DFT results

Calculations on As2 Nb1 V1 [Pnma, No. 62] with DFT-r2SCAN yield a V<sub>zz</sub>(Nb) of -2.48 ×10²¹ V/m², a η of the EFG at Nb of 0.39, a magnitude of C<sub>Q</sub>(Nb) of 19.2 MHz, a position of the highest-frequency peak in the niobium NQR spectrum of 3.16 MHz, a V<sub>zz</sub>(V) of -2.33 ×10²¹ V/m² and a η of the EFG at V of 0.14.

Calculations on ordered RhSb<sub>0.75</sub>As<sub>0.25</sub> [Pm, No. 6] with DFT-r2SCAN yield a ΔH<sub>f</sub> of -0.50 eV/atom.

With DFT-r2SCAN, we obtain for Ir4 Mg8 Sr1 [I4/mmm, No. 139] a V<sub>zz</sub>(Sr) of 2.70 ×10²¹ V/m², a η of the EFG at Sr of 0.00, a magnitude of C<sub>Q</sub>(Sr) of 19.9 MHz and a position of the highest-frequency peak in the strontium NQR spectrum of 3.32 MHz.

Calculations on Au1 Cl2 F2 Tl1 [C2/c, No. 15] with r²SCAN with spin–orbit coupling yield a spin splitting ΔE<sub>VB</sub> of 0.00 meV, a valence-band spin-splitting coefficient α of 0.00 eV Å, a CB spin splitting of 0.00 meV and a spin-splitting parameter α of the conduction band of 0.00 eV Å.

With DFT-r2SCAN, we obtain for the Mössbauer signal from 193Ir nuclei in Ag1 Ir1 Zn2 [Fm-3m, No. 225] a δ(Ir) relative to metallic Ir of -0.55 mm/s and a quadrupole splitting (QS) at the Ir site of 0.00 mm/s.

With r²SCAN+rVV10, we obtain for Se2 Te3 Y6 [R-3m, No. 166] an average volume per atom of 27.8 A^3/atom.

Calculations on Al2 Mn3 Si3 [P-1, No. 2] with DFT-r2SCAN yield a manganese 3d occupation number per atom of 6.1, a barycentre of the filled part of the Mn 3d band referenced to the Fermi energy of -2.31 eV, an aluminum 3p occupation number per atom of 2.1, a barycentre of the filled part of the Al 3p band referenced to the Fermi energy of -4.78 eV, a silicon 3p occupation number per atom of 2.8 and a barycentre of the filled part of the Si 3p band referenced to the Fermi energy of -4.58 eV.

Calculations on Au1 C1 Rh1 Sr2 [P4/mmm, No. 123] with DFT-r2SCAN yield a perceptual lightness L* of 76, a colour parameter a* of -4, a CIE b* of 11 and a C*<sub>ab</sub> of 12.

With DFT-r2SCAN, we obtain for Ni1 Pt1 Rh1 [Cm, No. 8] a nickel 3d occupation number per atom of 8.7, a barycentre of the filled part of the Ni 3d band referenced to the Fermi energy of -2.19 eV, a rhodium 4d occupation number per atom of 8.2, a barycentre of the filled part of the Rh 4d band referenced to the Fermi energy of -2.95 eV, a platinum 5d occupation number per atom of 8.9 and a barycentre of the filled part of the Pt 5d band referenced to the Fermi energy of -3.78 eV.

With r²SCAN+rVV10, we obtain for Ca2Zn2Sb3 [C2/m] an average Bader volume of Ca of 14.8 Å3, an average Bader volume of Zn of 17.7 Å3 and an average Bader volume of Sb of 39.1 Å3.

With DFT-r2SCAN, we obtain for Ga1 In1 Rh1 S4 [Imma, No. 74] a shear modulus G of 32.7 GPa, a Young's modulus E of 86.1 GPa, a Poisson's ratio of 0.32, a mass per unit volume of 4.99 g/cc, an inverse volume compressibility of 78.7 GPa and a universal anisotropic index of 0.36.

Calculations on B2 In1 Ru5 Zr2 [P4/mbm, No. 127] with DFT-r2SCAN yield a bulk elastic modulus of 232 GPa.

Calculations on La3 Sc1 Se6 [Cmc2<sub>1</sub>, No. 36] with r²SCAN+rVV10 shifted to the HSE06 gap yield a long-wavelength index of refraction of 2.53, an ε<sub>inf</sub> of 6.38, a 589 nm refractive index of 2.74, a zero-frequency electronic birefringence Δn(0) of 0.057, a birefringence at a wavelength of 589 nm of 0.077 and an Abbe's number of 8.1.

With r²SCAN+rVV10, we obtain for P1 Pt1 Sr2 [P2<sub>1</sub>/m, No. 11] an ω<sub>p</sub> of 2.37 eV, an rms Fermi velocity ⟨v_F²⟩^(1/2) of 3.26 ×10⁵ m/s, a ρλ of 30.9 ×10⁻¹⁶ Ω m², a minimum plasma frequency of 1.36 eV, a max. plasma freq. of 3.45 eV and a resistivity scaling figure of merit ρλ for the best axis of 16.5 ×10⁻¹⁶ Ω m².

With DFT-r2SCAN, we obtain for Co1 Ge4 Mn4 Ni3 [Pm, No. 6] an average volume per atom of 13.3 A^3/atom.

With DFT-r2SCAN, we obtain for Cu1 O3 Pb1 Y1 [Cmcm, No. 63] a copper 3d occupation number per atom of 9.5, a barycentre of the filled part of the Cu 3d band referenced to the valence band edge E<sub>v</sub> of -1.52 eV, an oxygen 2p occupation number per atom of 5.0 and a barycentre of the filled part of the O 2p band referenced to the valence band edge E<sub>v</sub> of -3.09 eV.